Simulation summary

Si(NH2)(GeH3) + H3Si–SH insertion reaction / CCSD(T) at the basis limit / ΔE‡ for insertion: 21.62 kJ/mol / ΔEr: -162.90 kJ/mol
the insertion of GeH2 into H3C-GeH3 / CCSD(T) at the basis limit / ΔE‡ for insertion: 78.52 kJ/mol / ΔEr: -177.00 kJ/mol
the insertion of SiCl2 into ClH2Si-Cl / CCSD(T) (Psi4, basis: cc-pV(T+d)Z) / ΔE‡ for insertion: 52.83 kJ/mol
SiH2 + H3C–SnH3 insertion reaction / ωB97M-V (Psi4) / ΔE‡ for insertion: 17.27 kJ/mol
SiClBr + H3Si–SiH3 insertion reaction / CCSD(T) at the basis limit / ΔE‡ for insertion: 70.10 kJ/mol / ΔEr: -144.64 kJ/mol / S–T splitting of the inserting fragment: 215.81 kJ/mol
BF + H3C–GeH3 insertion reaction / CCSD(T) at the basis limit / ΔE‡ for insertion: 165.91 kJ/mol / ΔEr: -203.47 kJ/mol / S–T splitting of the inserting fragment: 352.78 kJ/mol
BCl + H3Si–SiH2Cl insertion reaction / CCSD(T) at the basis limit / ΔE‡ for insertion: 28.39 kJ/mol / ΔEr: -216.64 kJ/mol / S–T splitting of the inserting fragment: 247.59 kJ/mol